Computed values

1. C6H8P2O4 in P2_1/c, #14: vdW-DF3-opt2 calculated bandgap energy 2.02 eV
2. AgCo4Ti5 in P4/mmm, #123, +1% uniaxial deformation along [110]: PBEsol (remark: doubtful) magnetic moment per atom 0.25 Bohr magnetons per atom
3. In2Ga2ZnCuO8 in Pm, -2% uniaxial strain along [010]: PET-OMat-S (machine-learned potential) V/N 12.0 Å³ per atom
4. Nb6TaZr in Amm2, #38, +1.2% shear, axes [001] and [010]: r2SCAN+SOC mean density of states in a window of roughly ±0.2 eV centred on EF 1.433 states/eV per atom
5. Au2GeLaSb in P4/nmm, #129: HSE06 mean density of states in a window of roughly ±0.2 eV centred on EF 0.234 states/eV per atom
6. Cs2NaO4Sb in I-4, #82, pressure: 0.5 GPa: r2SCAN V/N 21.4 Å³ per atom
7. Ru5Si4Ta in P4/mmm, #123: MACE-MPA-0 (machine-learned potential) bulk modulus B0 284 GPa
8. MgNb2Pt9 in P4/mmm, #123: r2SCAN V/N 15.6 Å³ per atom
9. FeMn3Pd4 in P4/mmm, #123: rVV10 (remark: not the ground state) magnetic moment per atom 2.05 Bohr magnetons per atom
10. VSiP in P4/nmm: PBEsol mean density of states in a window of roughly ±0.2 eV centred on EF 0.209 states/eV per atom, Hill shear modulus 129.7 GPa, VRH Young's modulus 313.3 GPa, elastic stiffness c11 355.3 GPa, elastic stiffness c12 109.5 GPa, elastic stiffness c13 61.74 GPa
11. Ru3Ni2Cu in P4mm, -2.25% biaxial strain in the (001) plane, other dimensions held: r2SCAN ⟨dNN⟩ 2.510 Å, minimum distance from Ni to its nearest neighbors 2.441 Å, longest Ni–neighbour distance in the first coordination sphere 2.574 Å
12. C15 Al2U: LDA (remark: doubtful; without LO-TO splitting) top zone-centre optical mode 466 cm^-1
13. hexagonal close-packed Ti, +1% biaxial strain parallel to (11-20): r2SCAN strain perpendicular to the (11-20) plane -0.814 %
14. Ga2LaPt in Cmcm, #63: PBEsol heat of formation -0.92 eV atom⁻¹
15. B-O5Ta2 in C2/c, #15, -1.5% uniaxial deformation along [100]: HSE06 calculated bandgap energy 4.77 eV; vs lab value: unstrained O5Ta2 (phase not stated): band gap = 4.2 eV (300 K)
16. Co3Ga in Fm-3m, #225: r2SCAN heat of formation -0.12 eV atom⁻¹
17. WAs in Cmcm: mBEEF (remark: doubtful: it includes the strain energy of another functional's geometry) heat of formation 0.17 eV atom⁻¹
18. ordered In0.625Ga0.375Se in P3m1, #156, +2% uniaxial deformation along [11-20]: HSE06@PBE calculated bandgap energy 0.95 eV
19. Ni2O4Rb2Zn in C2/c, #15: PBE+U V/N 16.1 Å³ per atom
20. KYbBr3 in Pm-3m, +1.5% biaxial strain in the (111) plane: GAM (remark: 4f levels left out) total energy per atom referenced to zero strain 1.160 meV/atom, half-trace of the in-plane stress tensor (compression negative) 0.419 GPa
21. CSi4Sn3 in R3m, #160, pressure: 3 GPa: PBEsol V/N 21.8 Å³ per atom
22. AgLa2Y in I4/mmm, #139: HSE12 calculated bandgap energy 0.00 eV
23. KNaNb2S6 in Pmm2, #25: SCAN (remark: doubtful: it relaxed to a cell whose proportions differ from the given one's by over 8%) V/N 24.5 Å³ per atom
24. Al4Ni3Ru2W in P4mm, #99: SevenNet-0 (machine-learned potential) (remark: without LO-TO splitting) top zone-centre optical mode 348 cm^-1
25. CdMg2MnSeTe3 in Pm, #6: EV93 (remark: not the ground state) directional harmonic mean hole mass ⟨1/mh*⟩⁻¹ 0.521 m0, largest single-site spin moment (m_max) 4.333 μ_B
26. ZrNb2Pt in Ama2, at 3 GPa: r2SCAN-L mean density of states in a window of roughly ±0.2 eV centred on EF 0.665 states/eV per atom
27. Mo6IrRh in Pm-3: HISS+SOC mean density of states in a window of roughly ±0.2 eV centred on EF 0.674 states/eV per atom
28. Co3MnNi2Pt2 in P-4m2, #115, pressure: 4 GPa: PBEsol V/N 11.8 Å³ per atom
29. Ru6Al5Si in Cmmm: r2SCAN ΘD (elastic) 546.5 K
30. MgN2V in P6_3/mmc, #194: PBEsol magnetic moment per atom 0.16 Bohr magnetons per atom
31. IKNi2O6 in R3, #146: PET-OMat-S (machine-learned potential) (remark: not the ground state) bulk modulus B0 101 GPa
32. AlCa2O6Sb in Fm-3m, #225: PBE0@PBE calculated direct gap Eg,dir 5.300 eV